DFT results

r2SCAN gives rhombohedral Nb2CuAl3 (R-3m) a volume of 15 Å³ per atom.